Calculated properties

When a shorted capacitor of wurtzite GaN (0001) between LaO-ended LaNiO3(001) electrodes (8 cation planes thick, cubic perovskite LaNiO3 strained to fit the film, single domain, at the interface that the polarization points away from) is calculated with r2SCAN+rVV10 (remark: not checked against measurements; an electrode reconstructed; an interface reacted), the number of contacts from film Ga to electrode O, normalized by interface area is 6.8 per nm², the closest Ga(film)···O(electrode) contact is 1.93 Å, the mean contact distance d(Ga_film–O_electrode) is 1.95 Å, the number of contacts from film N to electrode La, normalized by interface area is 16.0 per nm², the closest N(film)···La(electrode) contact is 2.50 Å and the mean contact distance d(N_film–La_electrode) is 2.76 Å.